Simulation summary

melt-quenched amorphous InGaZnO₄ (quench rate 270 K/ps), O atom (bonded to 4 In at 2.10 to 2.48 Å), defect-free, quenched sample 8
functional: HSE06 on r²SCAN geometries
remark: such values missed their lab check; a learned potential made the glass
NQCC C_Q for ¹⁷O: -1.65 MHz